DFT results

formula	symmetry	case	method	magnetic moment [μ_B/atom]
CrNbO4	Cmmm	spins alternating (001) planes	GGA-PBE	0.00